Calculated properties

crystal & space group & system & theory & remark & formation energy [eV per atom] \\
\hline
La8Ag2Al & C2/m, #12 & - & r²SCAN+SOC & - & -0.18 \\
ScFe2Pt9 & P4/mmm, #123 & - & r2SCAN meta-GGA & not the ground state & -0.57 \\
CdSn5Te6 & C2/m, #12 & - & SCAN & doubtful: it includes the strain energy of another functional's geometry & -0.22 \\
SrMo3W3S8 & P1, #1 & - & MACE-MPA-0 (machine-learned potential) & - & -0.81 \\
hexagonal YGaO3 & P63cm & - & DFT-LDA & doubtful: it includes the strain energy of another functional's geometry & -3.14 \\
Sr2Pt4Si3 & I-4m2 & - & HSE06 hybrid DFT & doubtful: it includes the strain energy of another functional's geometry & -0.93 \\
Sc2CoSi2 & P4/mbm, #127 & - & r²SCAN-L & doubtful: it includes the strain energy of another functional's geometry & -0.70 \\
Zn3CuO4 & Pm-3m, #221 & - & RPA@r²SCAN & doubtful: it includes the strain energy of another functional's geometry & -1.36 \\
Pd2CoNiSn8 & I4/mmm, #139 & - & r2SCAN meta-GGA & - & -0.19 \\
Zr3NbSe8 & R-3m, #166 & - & DFT-LDA & doubtful: it includes the strain energy of another functional's geometry & -1.18 \\
Ag2Al2SSe3 & C2, #5 & - & PET-OMat-S (machine-learned potential) & - & -0.66 \\
BaUTe4 & C2/m, #12 & - & DFT (PBEsol) & - & -0.89 \\
AuAsTe & Cm & - & mBEEF & doubtful: it includes the strain energy of another functional's geometry & -0.10 \\
Sr3LiAu2Sn3 & R32, #155 & - & r2SCAN meta-GGA & - & -0.72 \\
Al3B5N5P3 & Cm & sheet, 1 layer & optB88-vdW & doubtful: it includes the strain energy of another functional's geometry & -0.75 \\
ZnCdSn2Sb4 & I-4, #82 & - & DFT (PBEsol) & - & 0.00 \\